Calculated properties

BPt2 (P4/mmm, No. 123); MS-B86bl; near-Fermi-level density of states (DOS, window half-width ≈ 0.4 eV) 0.271 states/eV per atom
Cu3Mo2Pt6W (Cmmm, No. 65), +1% biaxial strain in the (001) plane; r2SCAN; near-Fermi-level density of states (DOS, window half-width ≈ 0.4 eV) 0.533 states/eV per atom; E(ε) − E(0) 2.781 meV atom⁻¹; mean biaxial stress (tension positive) 2.836 GPa
AlSiTa (P2_1/m, No. 11), +1.5% biaxial strain in the (010) plane, other dimensions held; BEEF-vdW; near-Fermi-level density of states (DOS, window half-width ≈ 0.4 eV) 0.384 states/eV per atom
Pb3Pt3Se5Te (P3m1, No. 156); r2SCAN; near-Fermi-level density of states (DOS, window half-width ≈ 0.4 eV) 0.443 states/eV per atom
Ca4Co3Ir3Pb2 (R-3m, No. 166), +2% biaxial strain in the (0001) plane; TASK; near-Fermi-level density of states (DOS, window half-width ≈ 0.4 eV) 0.646 states/eV per atom; spin polarisation near the Fermi level -32.45 %; highest spin moment of any atom 1.933 Bohr magnetons
Ba3Bi2P4 (C2/c, No. 15), on the lattice of Ba3In2P4; r2SCAN; near-Fermi-level density of states (DOS, window half-width ≈ 0.4 eV) 0.329 states/eV per atom
Nb2Sb4Si4TaV (I4mm, No. 107); MGGAC; near-Fermi-level density of states (DOS, window half-width ≈ 0.4 eV) 0.214 states/eV per atom
GeRu7Si6 (P4/mmm, No. 123); r2SCAN; near-Fermi-level density of states (DOS, window half-width ≈ 0.4 eV) 0.154 states/eV per atom